Computed values

| formula | symmetry | case | functional | remark | result |
|---|---|---|---|---|---|
| InGaZnO4 | - | primary O recoil, layered, Ga/Zn ordered, cell edges b < a < c, bound to 1 Ga and 3 In, 182 atoms in the cell, 0 K, PKA direction some 3° off [100] (62° from the nearest bond direction), aimed 0.9 Å wide of the In atom 3.9 Å ahead | r²SCAN molecular dynamics | - | max. PKA displacement (E_PKA = 11.9 eV) 2.75 Å; max. PKA displacement (E_PKA = 13.1 eV) 3.16 Å |
| MoS2 | - | primary Mo recoil, 2H polytype, 6-fold S-coordinated, 150-atom supercell at 0 K, r2SCAN+rVV10 lattice constants, recoil ~3° off a bond axis, pointing away from that neighbour, 42° from the nearest bond direction, 47° from the c axis, impact parameter 1.3 Å to the S atom 3.8 Å ahead | r²SCAN molecular dynamics | - | max. PKA displacement (E_PKA = 6.91 eV) 0.87 Å; max. PKA displacement (E_PKA = 11.9 eV) 1.77 Å; max. PKA displacement (E_PKA = 14.3 eV) 1.98 Å; max. PKA displacement (E_PKA = 17.2 eV) 2.22 Å; max. PKA displacement (E_PKA = 20.6 eV) 2.77 Å; max. PKA displacement (E_PKA = 24.8 eV) 4.43 Å |
| HfO2 | - | primary O recoil, monoclinic P2_1/c baddeleyite structure with a < b < c and β = 99°, CN = 3 (Hf), 192-atom cell, 0 K, knock-on direction [1 -0.98 0.34], 17° off aiming at a bonded neighbour, line of flight 0.6 Å from the Hf atom 2.0 Å in front | r²SCAN molecular dynamics | the pseudopotentials are a few % off in the closest collision | max. PKA displacement (E_PKA = 39.1 eV) 3.68 Å; max. PKA displacement (E_PKA = 42.8 eV) 5.46 Å |
| BN | - | primary N recoil, hexagonal BN structure, atom with 3 B neighbours, 192 atoms at 0 K, lattice from r2SCAN+rVV10, recoil direction [0.16 -1 0.84 0.47] (60° from a bond), passing 1.0 Å from the N atom 4.2 Å along the path | r²SCAN molecular dynamics | - | max. PKA displacement (E_PKA = 11.9 eV) 1.43 Å; max. PKA displacement (E_PKA = 14.3 eV) 1.63 Å; max. PKA displacement (E_PKA = 17.2 eV) 1.87 Å; max. PKA displacement (E_PKA = 20.6 eV) 2.17 Å; max. PKA displacement (E_PKA = 22.6 eV) 2.46 Å; max. PKA displacement (E_PKA = 24.8 eV) 4.05 Å |
| Si2N2O | - | recoiling Si atom, sinoite structure, axes c < b < a, bonded to 3 N and 1 O, 200-atom cell at 0 K, kicked along [-1 0.3 -0.33], 23° from pointing at a bonded neighbour, on a line that passes 0.6 Å from the O atom 1.5 Å ahead | r²SCAN molecular dynamics | - | max. PKA displacement (E_PKA = 35.7 eV) 3.46 Å |
| GaN | P6_3mc | primary Ga recoil, wurtzite, PKA bonded to 4 N, 192-atom supercell at 0 K, recoil direction [0.91 -0.22 -0.69 -1], 48° from the direction to a bonded neighbor, impact parameter 0.9 Å with the N atom 4.5 Å ahead | r²SCAN molecular dynamics | - | max. PKA displacement (E_PKA = 29.7 eV) 4.59 Å |